Calculated properties

Cr4GdO12 in R3
functional: r2SCAN+U
enthalpy of formation: -2.08 eV per atom

V4C2N in P63/mmc
functional: r2SCAN
enthalpy of formation: -0.74 eV per atom

SbOF in P212121
functional: PBE
enthalpy of formation: -1.75 eV per atom

Sc2Cd3Si3O12 in Ia-3d
functional: r2SCAN
enthalpy of formation: -2.75 eV per atom

RbTiH4 in P4/mmm
functional: r2SCAN
enthalpy of formation: -0.14 eV per atom

Ti5Se4 in I4/m
functional: r2SCAN
enthalpy of formation: -1.18 eV per atom

Rb2CuCl4 in I4/mmm
functional: r2SCAN+rVV10
enthalpy of formation: -1.68 eV per atom

CaTe (calcium telluride) in Pm-3m
functional: r2SCAN+rVV10
enthalpy of formation: -1.58 eV per atom
lab value: CaTe (B1, Fm-3m): formation enthalpy -263.6 kJ/mol (298.15 K)

BaPd2P2 in I4/mmm
functional: r2SCAN
enthalpy of formation: -0.82 eV per atom

PbIBr (lead bromide iodide) in Pnma
functional: r2SCAN+rVV10
enthalpy of formation: -0.89 eV per atom

hexagonal cesium tetrafluoroaluminate in P-62m
functional: PBE
enthalpy of formation: -3.34 eV per atom

CrF2 (chromium difluoride) in I4/mcm
functional: r2SCAN+U
enthalpy of formation: -2.60 eV per atom
lab value: CrF2 (P21/c): formation enthalpy -757 kJ/mol (298 K)